| Crystal | Space group | Case | Method | Remark | Result |
|---|---|---|---|---|---|
| GdIrIn | P$\bar{6}$2m | - | DFT (r2SCAN) | - | calculated density 11.92 g/cm3; E$_{hull}$ (compound itself excluded from the hull) -11 meV per atom; atomization energy per atom 5.28 eV per atom; density of states at the Fermi energy 0.65 per eV per atom |
| K3SbS4 | I-43m | (411) surface | DFT (r2SCAN) | may be polar | surface formation energy 0.41 J m⁻² |